r2SCAN gives C13H12MnN8 (P-1) a minimum spin-wave velocity of 0.19 km/s.